First-principles data

At the r2SCAN on r2SCAN+rVV10 geometries level, a surface Ru atom (bonded to H and 9 Ru, and to C of the adsorbate; 0.1 Å above the adsorbate-free surface's top heavy atom; one of 2 alike) beside the adsorbed product of the step Me* → CH2* + H* (earlier: Me is adsorbed alone) on clean Ru(0001) (coverage 0.99 per nm²) (remark: the product may have lower forms) shows a Bader atomic charge q(Ru) in the electronic ground state of 0.17 e and a Bader atomic charge q(Ru) in the core-hole final state, hole charge counted of -0.15 e.